First-principles data

Task: estimate the HSE06 on r2SCAN geometries result for a Ga atom (bonded to 4 O; 3.97 Å from the defect) at interstitial H (charge +1; as a hydroxyl; nearest metals Zn at 2.5 Å, Ga at 2.5 Å, In at 2.6 Å, Zn at 2.6 Å and In at 2.9 Å) in amorphous InGaZnO₄ (remark: such values missed their lab check; a learned potential made the glass; includes a lasting rearrangement of the glass).
Answer: quadrupole coupling C_Q of ⁷¹Ga -19.4 MHz